formula & symmetry & system & functional & remark & result \\
\hline
layered hexagonal MgMoN2 & - & scandium at the magnesium position, 25% Sc doping & HSE06 hybrid DFT & - & calculated E_LUMO − E_HOMO 0.000 eV \\
InGaSTe & P-6m2 & bismuth at the tellurium position, on 1 of 8 sublattice sites & r2SCAN+D3(BJ)-ATM & doubtful: the moment doesn't fit the electron count, so bands are partly filled on this k-mesh & calculated E_LUMO − E_HOMO 0.000 eV \\
Sn3Ge13 & Cm & antimony at the tin position (site 1 of 3), on 1 of 6 sublattice sites & HSE06 hybrid DFT & - & calculated E_LUMO − E_HOMO 0.000 eV \\
Al8PAs5Sb2 & Cm & neutral arsenic vacancy (site 4 of 5), 32-atom simulation cell & DFT (PBEsol) & - & calculated E_LUMO − E_HOMO 0.000 eV \\
Hg2Zn5S4Se3 & Cm & - & N12 & - & calculated E_LUMO − E_HOMO 0.068 eV \\
LaAgO & P4/nmm & manganese at the silver position, on 1 of 8 sublattice sites & HSE06 hybrid DFT & doubtful: the moment doesn't fit the electron count, so bands are partly filled on this k-mesh & calculated E_LUMO − E_HOMO 0.000 eV; net spin magnetic moment per cell 5 Bohr magnetons; highest spin magnetic moment among all atomic sites 4.514 Bohr magnetons \\
Cu2ZnSnS4 & I-4 & silicon at the tin position, on 1 of 5 sublattice sites & mBEEF & - & calculated E_LUMO − E_HOMO 0.706 eV \\
InAl3B2P6 & P1 & neutral P vacancy (site 1 of 6), 24-atom cell & DFT (PBEsol) & - & calculated E_LUMO − E_HOMO 0.000 eV \\
chalcopyrite ZnSiP2 & - & rhodium at the silicon position, 25% Rh doping & optB88-vdW & - & calculated E_LUMO − E_HOMO 0.000 eV \\
Al5P3As2 & C2 & neutral arsenic vacancy, 30-atom simulation cell & evGW0@r2SCAN & - & calculated E_LUMO − E_HOMO 0.986 eV \\
Rb5AgO2Te & P4/mmm & neutral oxygen vacancy, 36-atom simulation cell & DFT (PBEsol) & - & calculated E_LUMO − E_HOMO 0.612 eV \\
In4Ga4P3As5 & P3m1 & neutral Ga interstitial, 48-atom cell & MS-B86bl & - & calculated E_LUMO − E_HOMO 0.000 eV \\
Rb2CrH5 & P4/mmm & Co substituting for Cr, 1 in 4 & PBEsol+SOC & not the ground state & calculated E_LUMO − E_HOMO 0.189 eV \\
Cd5Hg3S4Se4 & R3m & - & vdW-DF3-opt2 & - & calculated E_LUMO − E_HOMO 0.000 eV \\
TaSe2 & - & niobium at the tantalum position in a sheet, on 1 of 12 sublattice sites & HSEsol & doubtful: a reported test of magnetic order or of stability may not show what is said of it & calculated E_LUMO − E_HOMO 0.088 eV \\
Mg2Cd4S3Se3 & P2/m & arsenic at the selenium position (next to 2 Cd and 4 Mg), on 1 of 6 sublattice sites & DFT (PBEsol) & - & calculated E_LUMO − E_HOMO 0.000 eV \\
Ba2VO4 & P21/c & - & B3PW91 & - & calculated E_LUMO − E_HOMO 2.676 eV; highest spin magnetic moment among all atomic sites 0.884 Bohr magnetons \\
CrPO4F & C2/c & - & CAM-B3LYP & - & calculated E_LUMO − E_HOMO 4.663 eV; highest spin magnetic moment among all atomic sites 1.789 Bohr magnetons \\
In3Ga2AsSb4 & P1 & Si substituting for In (next to 1 As and 3 Sb), 1 in 9 & rMS-RPBEl & - & calculated E_LUMO − E_HOMO 0.000 eV \\
AgHgPS4 & Pc & Sb substituting for S (site 1 of 4), 1 in 16 & SCAN0 & - & calculated E_LUMO − E_HOMO 1.890 eV; net spin magnetic moment per cell 1 Bohr magnetons; highest spin magnetic moment among all atomic sites 0.477 Bohr magnetons \\
Ga2Al3N2P3 & P1 & silicon at the aluminum position (site 2 of 3), on 1 of 9 sublattice sites & PBEsol+D3(BJ) & - & calculated E_LUMO − E_HOMO 0.000 eV \\
MgZrN2 & Pnma & copper at the magnesium position, on 1 of 8 sublattice sites & HSE06 hybrid DFT & - & calculated E_LUMO − E_HOMO 1.873 eV; net spin magnetic moment per cell 1 Bohr magnetons; highest spin magnetic moment among all atomic sites 0.586 Bohr magnetons \\
LiCaUF8 & I-4 & - & SOGGA11-X & - & calculated E_LUMO − E_HOMO 6.702 eV; highest spin magnetic moment among all atomic sites 1.004 Bohr magnetons \\
SrPbSn2O6 & Imm2 & neutral tin vacancy, 30-atom simulation cell & DD-r2SCANH & - & calculated E_LUMO − E_HOMO 1.708 eV \\
BaCaAg2As2 & P-3m1 & lead at the silver position, on 1 of 8 sublattice sites & HSE06 hybrid DFT & - & calculated E_LUMO − E_HOMO 0.000 eV \\
CdHg3SeTe3 & R3m & arsenic at the selenium position, on 1 of 4 sublattice sites & BEEF-vdW & - & calculated E_LUMO − E_HOMO 0.000 eV \\
WMoS2Te2 & R3m & nitrogen at the sulfur position (next to 3 Mo), on 1 of 8 sublattice sites & DFT (PBEsol) & doubtful: the moment doesn't fit the electron count, so bands are partly filled on this k-mesh & calculated E_LUMO − E_HOMO 0.000 eV \\
BaAl4S7 & Pmn21 & arsenic at the sulfur position (site 3 of 4), on 1 of 14 sublattice sites & HLE17 & - & calculated E_LUMO − E_HOMO 1.524 eV \\
Hg5O4Br2 & Ibam & neutral bromine-on-mercury antisite defect (site 3 of 3), 44-atom simulation cell & DFT (PBEsol) & - & calculated E_LUMO − E_HOMO 0.058 eV \\
In5AlP5Sb & P3m1 & neutral phosphorus-on-indium antisite defect (site 1 of 5), 48-atom simulation cell & DFT (PBEsol) & - & calculated E_LUMO − E_HOMO 0.000 eV \\
ZrS3 & P21/m & nickel at the zirconium position, on 1 of 8 sublattice sites & HSE06 hybrid DFT & - & calculated E_LUMO − E_HOMO 0.929 eV \\
In4N3P & Pm & As substituting for N (site 2 of 3), 1 in 12 & HSE06 hybrid DFT & - & calculated E_LUMO − E_HOMO 0.058 eV \\